Computed values

We ran r²SCAN on CaScMg4Cu4 (P-1) (remark: doubtful: the cell and its end members may not have kept one structure) and found that its energy of mixing from CaMg2Cu2 and ScMg2Cu2 in the C2/m structure is 37.15 meV/atom.
When the (10-10) surface of MgCuSb (P63mc) (3.7 Å film) is calculated with r²SCAN, the surface energy is 0.82 J/m2.